First-principles data

Crystal, Symmetry, System, Theory, Remark, Result
BaMnAs, "P4/nmm, no. 129", -, DFT-LDA, -, density of states N(E) averaged over approximately EF ± 0.2 eV 0.705 states/eV per atom; degree of spin polarisation around EF -30.77 %; largest single-site spin moment (m_max) 1.810 μ_B
Sc₄AgZn₂In, "R3̄m, no. 166", -, PET-OMat-S (machine-learned potential), without LO-TO splitting, highest Γ-point phonon frequency 203 1/cm
Ti₂Co₃Al, "P4/mmm, no. 123", -, RPA@PBEsol, doubtful: it includes the strain energy of another functional's geometry, enthalpy of formation -0.4 eV per atom
GeBi₂Se₂Te₂, "R3̄m, no. 166", -, mBEEF, -, enthalpy of formation 0.1 eV per atom
RhNiCu₅, "Cm, no. 8", -, HSE, doubtful: it includes the strain energy of another functional's geometry, enthalpy of formation 0.1 eV per atom
Mn₃Ga₂VO₈, "C2/m, no. 12", -, r²SCAN, -, largest single-site spin moment (m_max) 4.430 μ_B
Ga₂Se₂Te, "I4₁md, no. 109", +0.5% biaxial strain in the (100) plane, MS-PBEl, -, theoretical lowest direct bandgap 1.955 eV
Zr3Co3Zn2Hg, Amm2, "-4.5% biaxial strain in the (001) plane, other dimensions held", HSE, -, magnetic moment 0.3 μB/atom